Computed values

- NbRu2Ir [P4/mmm], neutral Ir vacancy, 32-atom cell: PBEsol density of states N(E) averaged over approximately E_F ± 0.4 eV 0.934 states/eV per atom
- hP12-WB2 [P63/mmc], N substituting for B (site 3 of 3), 4.17% N: revTPSS density of states N(E) averaged over approximately E_F ± 0.4 eV 0.382 states/eV per atom
- Mo2V2SeTe7 [P3m1, trigonal], neutral Te vacancy (site 6 of 7), 36-atom cell: r²SCAN+rVV10 density of states N(E) averaged over approximately E_F ± 0.4 eV 0.248 states/eV per atom, spin polarisation of the electronic states near the Fermi level 37.83 %, total spin magnetic moment of the cell 8.039 μB, maximum local spin moment 1.861 μB
- ordered Sn0.25Si0.75 [C2/m, monoclinic], Bi dopant on a Sn site, 1 in 8: PBE density of states N(E) averaged over approximately E_F ± 0.4 eV 0.228 states/eV per atom
- TaSeTe [R3m, rhombohedral], Bi dopant on a Se site, 25% Bi: rev-vdW-DF2 density of states N(E) averaged over approximately E_F ± 0.4 eV 0.746 states/eV per atom
- ReMo3S5Se3 [Pm, monoclinic]: r²SCAN+rVV10 density of states N(E) averaged over approximately E_F ± 0.4 eV 0.246 states/eV per atom
- ZrSnSTe2Se, nanosheet: LDA density of states N(E) averaged over approximately E_F ± 0.4 eV 0.261 states/eV per atom, ΔE_mix vs. isostructural 2D ZrSnSSe3 and 2D ZrSnSTe3 18.22 meV atom⁻¹
- PdAu [R-3m, rhombohedral], neutral interstitial O, 32-atom cell: PBE density of states N(E) averaged over approximately E_F ± 0.4 eV 0.659 states/eV per atom
- Fe2Ni3Zn [Pmmm, orthorhombic], neutral Fe on the Ni site (next to 4 Fe, 4 Ni and 4 Zn), 36-atom cell: PBEsol density of states N(E) averaged over approximately E_F ± 0.4 eV 0.796 states/eV per atom, spin polarisation of the electronic states near the Fermi level -31.90 %, total spin magnetic moment of the cell 39.66 μB, maximum local spin moment 2.484 μB
- Ta2NbCo8Al [C2/m, monoclinic]: RPBE density of states N(E) averaged over approximately E_F ± 0.4 eV 0.731 states/eV per atom
- antiperovskite La3InC: PBEsol density of states N(E) averaged over approximately E_F ± 0.4 eV 0.749 states/eV per atom
- Si2CGe [R3m, rhombohedral]: LDA density of states N(E) averaged over approximately E_F ± 0.4 eV 0.206 states/eV per atom
- TaNbVN3 [P3m1, trigonal], Hf dopant on a Ta site, 1 in 4: r2SCAN (remark: doubtful) density of states N(E) averaged over approximately E_F ± 0.4 eV 0.212 states/eV per atom
- Sc2ZrAs2Se2 [Pmmm, orthorhombic], P dopant on a Se site (next to 2 Sc and 2 Zr), 1 in 8: LDA density of states N(E) averaged over approximately E_F ± 0.4 eV 0.370 states/eV per atom
- Ti2Mo2CN [I-4m2, tetragonal]: WC density of states N(E) averaged over approximately E_F ± 0.4 eV 0.698 states/eV per atom
- TaIrCo2 [P4/mmm, tetragonal]: PBE density of states N(E) averaged over approximately E_F ± 0.4 eV 0.834 states/eV per atom
- orthorhombic chromium monoboride, Cu dopant on a Cr site, 1 in 12: revTPSS density of states N(E) averaged over approximately E_F ± 0.4 eV 0.639 states/eV per atom
- NbSiAs [P4/nmm, tetragonal]: PBEsol density of states N(E) averaged over approximately E_F ± 0.4 eV 0.234 states/eV per atom
- Fe4CoNi3 [Cmmm, orthorhombic], neutral Ni vacancy (next to 2 Co, 8 Fe and 2 Ni), 32-atom cell: PBE density of states N(E) averaged over approximately E_F ± 0.4 eV 0.946 states/eV per atom, spin polarisation of the electronic states near the Fermi level -45.23 %, total spin magnetic moment of the cell 55.31 μB, maximum local spin moment 2.703 μB
- TiP [P63/mmc], neutral P vacancy (site 2 of 2), 32-atom cell: PBEsol density of states N(E) averaged over approximately E_F ± 0.4 eV 0.542 states/eV per atom
- Ru4Rh2CoNiAl8 [Cmmm, orthorhombic]: PW91 density of states N(E) averaged over approximately E_F ± 0.4 eV 0.426 states/eV per atom
- ZrTaB2 [R-3m, rhombohedral]: RPBE+SOC density of states N(E) averaged over approximately E_F ± 0.4 eV 0.352 states/eV per atom
- SrAl2Si2 [P-3m1], Zn substituting for Al, 1 in 12: LDA density of states N(E) averaged over approximately E_F ± 0.4 eV 0.185 states/eV per atom
- InGa2As2Sb [P3m1, trigonal]: PBE density of states N(E) averaged over approximately E_F ± 0.4 eV 0.030 states/eV per atom